DFT results

Compound  Space group  System  Method  Remark  Result
gaseous In(NHMe)  -  name: (methylamido)indium  ωB97M-V//ωB97X-D3(BJ)  not checked against measurements  vertical ionisation energy (VIE) 7.89 eV; AIE 7.25 eV
Si–O bond cleavage in Si(OH)3-OSi(OH)3 (SiO2 cluster model) by acetic acid in aqueous solution  -  3 further explicit waters, etchant at 1 mol/L, associative path  LC-ωPBE-D3(BJ)/SMD//B3LYP-D4  this method missed its lab check; the change with temperature is unreliable  lg(k/s⁻¹) per bond from Eyring theory at 80 °C and c(etchant) = 1 mol/L -0.3
amorphous Al2O3 surface with an OH density of 7.2 nm⁻²  -  reaction O-H* + Mo(NtBu)2(NMe2)2 → O-Mo(NtBu)2(NMe2)* + HNMe2 (Mo(NtBu)2(NMe2)2 = bis(tert-butylimido)bis(dimethylamido)molybdenum) at a full inhibitor layer of (dimethylamino)trimethylsilane (bound by SiMe3(NMe2) + H* → SiC3H9* + C2H7N; 2.7 per nm²), less one molecule per cell,, 1.11 nm² cell, gas at 10 Pa  transition-state theory on optB88-vdW//r2SCAN+rVV10  not checked against measurements; a surface atom is drawn up, over an unknown barrier; from a constrained structure, not a true saddle; one patch of a glass that a learned potential made; the slab has a lower form; the true top may be higher; with estimated vibrations  log10 of the reverse rate constant in s⁻¹ at 250 °C 7.9
wurtzite CoO(0001) with 5.7 bridging OH per nm² (a model of cobalt's native oxide)  -  reaction HfCl4 → HfCl4* (between the inhibitors) at a full inhibitor layer of aniline (bound by aniline + OH* → C6H6N* + H2O; 3.6 per nm²), 1.40 nm² cell  rev-vdW-DF2//r2SCAN+rVV10  not checked against measurements; a lower path may exist; the top may be a constrained point on the way into the layer; this method nearly closes the oxide's gap  energy of the transition state with respect to the separated reactants -0.48 eV; E_TS − E_IS, with the adsorbed state as initial state (IS) 1.82 eV
gaseous V(O)H  -  name: hydridooxovanadium  binary-encounter-Bethe (BEB) theory on Hartree-Fock orbitals with an ωB97M-V threshold  not checked against measurements; Hartree-Fock's electronic state may differ from DFT's  electron-impact total ionization cross section (TICS) at 70 eV 5.62 Å²; electron-impact total ionization cross section (TICS) at 100 eV 5.58 Å²; electron-impact total ionization cross section (TICS) at 200 eV 4.68 Å²; electron-impact total ionization cross section (TICS) at 500 eV 2.91 Å²; electron-impact total ionization cross section (TICS) at 1000 eV 1.81 Å²
(10-10) face of beta-Si3N4, initially unpassivated, after 1.5 N per square nanometer are each substituted with 3 Cl  -  1.32 nm² cell  r2SCAN+rVV10  a rebuilt layer, which a real surface needn't reach  Q_Bader (mean, before modification) of surface Si that ends up bonded to 1 added Cl 3.15 e; q_Si from Bader analysis, averaged over surface Si with 1 bonded added Cl, after modification 3.17 e; initial mean bond distance to back-bonded N neighbours, intact bonds, for surface Si that takes up 1 added Cl 1.727 angstrom; mean Si–N back-bond length after modification, intact back bonds of surface Si bonded to 1 added Cl 1.709 angstrom
SiMe4 adsorbed on bare rutile TiO2(110)  -  coverage 0.87 per nm², intact  r2SCAN+rVV10  -  distortion energy of the surface on adsorption 0.07 eV; molecular deformation energy on adsorption 0.06 eV; interaction energy (E_int) of the distorted fragments, adsorbate and surface -0.94 eV; nonlocal correlation contribution to the adsorption energy (dispersion) -0.42 eV
gas-phase reaction Hf(CH3O)(MeCp)2(CH3) + Si(OH)(NH2)3 → Hf(OSi(NH2)3)(CH3O)(MeCp)(CH3) + MeCpH  -  second reactant: a molecular model of a silanol on nitride; surface modeled: silicon nitride; MeCpH: 1-methylcyclopentadiene  transition-state theory with Eckart tunneling on ωB97M-V//ωB97X-D3(BJ)  not checked against measurements  log₁₀ reaction probability per collision (100 °C, high-pressure limit) -13.3; log₁₀ reaction probability per collision (200 °C, high-pressure limit) -12.2; log₁₀ reaction probability per collision (300 °C, high-pressure limit) -11.4; log₁₀ reaction probability per collision (400 °C, high-pressure limit) -10.8
activated complex in the gas-phase protolytic reaction between MoCl4 and HI that yields MoCl3I and HCl  -  triplet path  ωB97X-D3(BJ)  -  r(H–Cl) for the bond being formed 1.32 angstrom; BO_Mayer(H–Cl) of the forming bond 0.84
amorphous In-Ga oxide (In:Ga = 1:1)  -  O atom (bonded to 3 In and 1 Ga at 1.87 to 2.52 Å), defect-free, quenched sample 2  HSE06 on r2SCAN geometries  such values missed their lab check; a learned potential made the glass; the sign means little, as η is near 1  ¹⁷O NMR quadrupolar coupling parameter C_Q 2.73 MHz
gaseous SnH3(SiMe3)  -  name: trihydrido(trimethylsilyl)tin  CCSD(T)//ωB97X-D3(BJ)  not checked against measurements; the ion is at best metastable  adiabatic EA -0.40 eV; vertical detachment energy of the anion 0.81 eV
zinc-blende GaP  F-43m  O on P's site  r2SCAN with HSE06 band edges  this method missed its lab check  highest thermodynamically stable charge state 1 e; q_min (lowest stable charge state) -1 e
t-phase Hf0.5Zr0.5O2 (space group P42/nmc) with 6.25 cation% Sn  -  stress-free, one quasi-random Hf15Zr15Sn2O64 cell  HSE06 hybrid DFT  not checked against measurements; the tetragonal cell is distorted, and is tetragonal only on average  pseudocubic lattice parameter, shortest axis 5.079 angstrom; intermediate pseudocubic lattice constant 5.087 angstrom; max(a_pc, b_pc, c_pc) 5.230 angstrom
gaseous ZnFI⁺  -  doublet, cation of: fluoroiodozinc  ωB97X-D3(BJ)  -  Zn–F distance 1.718 angstrom; Zn–I distance 2.516 angstrom; F–Zn–I valence angle 180 °
the aqueous cleavage of the Nb-O bond of NbO(OH)2-ONbO(OH)2 (a cluster model of Nb2O5) by H3PO4  -  3 further explicit waters, etchant at 1 mol/L, a path on which the metal first binds the new group  LC-ωPBE-D3(BJ)/SMD//B3LYP-D4  this method missed its lab check; rough, as its top isn't a saddle; the metal has fewer neighbors than in many solids, so may react far more easily than its film; the metal may hold too few waters; ωB97M-V's barriers on metals are below measured ones; forms with a further bridge, which can be much lower, were left out  maximum Gibbs energy rise from the reactants or any minimum to a later transition state at 25 °C 42.2 kJ mol⁻¹; lg(k/s⁻¹) per bond from Eyring theory at 25 °C and c(etchant) = 1 mol/L 5.4
bare Si(100) in the p(2×2) buckled-dimer reconstruction  -  O atom (in C6H15O3Si; bonded to C and Si, and to Si of the surface) of reacted Si(OEt)4 (split into C6H15O3Si (on Si) and C2H5O (on Si)), coverage 0.85 per nm²  r2SCAN ΔSCF on r2SCAN+rVV10 geometries  its lab check passed, but had no case like this; other products may be lower  BE(O 1s) relative to E_vac of the surface prior to adsorption (single-line experimental calibration) 539.17 eV